{"compound": "PtSn2O6", "space_group": "P42/mnm", "method": "r2SCAN+rVV10", "bulk modulus B_0 [GPa]": 229}
{"compound": "monoclinic Sn4O13N2", "space_group": "No. 4", "method": "DFT-HSE06", "calculated bandgap [eV]": 2.7}
{"compound": "triclinic Sr6As7N", "space_group": "No. 1", "method": "r2SCAN+rVV10", "calculated smallest direct gap [eV]": 1.01}
{"compound": "monoclinic Ba2P2Se6", "space_group": "No. 14", "method": "DFT-r2SCAN", "bulk modulus B_0 [GPa]": 25}
{"compound": "tetragonal GaPtK", "space_group": "No. 129", "method": "r2SCAN+rVV10", "volume per atom [A^3/atom]": 24}
{"compound": "tetragonal Ta31Sb4Se5", "space_group": "No. 75", "method": "DFT-r2SCAN", "magnetic moment [μB per atom]": 0.0}
{"compound": "Mn7Ni8Al5", "space_group": "I4/mmm", "method": "DFT-r2SCAN", "max. atomic moment [Bohr magnetons]": 3.63, "saturation magnetisation μ_0M_s [T]": 0.79, "abs((N_↑ − N_↓)/(N_↑ + N_↓)) at E_F [%]": 2, "energy of the lowest non-ferromagnetic order relative to the ferromagnetic state [meV per magnetic atom]": -39}
{"compound": "rhombohedral Li6Cs2Sb2Te", "space_group": "No. 166", "method": "r2SCAN+rVV10", "bulk modulus B_0 [GPa]": 14}